DFT results

[SCAN+rVV10] Cu3In2 (space group C2/m): calculated band gap Eg = 0.0 eV
[LDA] AuIrS2 (space group R-3m), -2% uniaxial strain along [0001]: calculated band gap Eg = 0.9 eV